[DFT-r2SCAN] trigonal Ag1 Nb1 O6 Te1 (space group No. 163): VB1–VB2 splitting = 0.06 eV
[DFT-r2SCAN] cubic Cr1 Pd3 S4 (space group No. 215): optical reflectivity R at 450 nm = 40 %, optical reflectivity R at 550 nm = 35 %, optical reflectivity R at 633 nm = 37 %, optical reflectivity R at 650 nm = 39 %
[r2SCAN+rVV10] monoclinic C₉H₄BrNS₃ (space group No. 15): E_hull = 402 meV atom⁻¹, atomization energy per atom = 5.03 eV/atom, density = 1.97 g/cm³
[DFT-r2SCAN] Sc3HfNi2 (space group Pmc21): ε1 at 633 nm = 3.7, imaginary dielectric function ε2(633 nm) = 19